First-principles data

| compound | symmetry | method | result |
|---|---|---|---|
| rhombohedral ordered Zn0.25Cd0.75Te | #160 | LDA | lowest optical phonon at the zone centre (negative if imaginary) 24.32 cm⁻¹ |
| InGaAl2P4 | P-4m2 | PET-OMAD-S (machine-learned potential) | bulk modulus 77 GPa |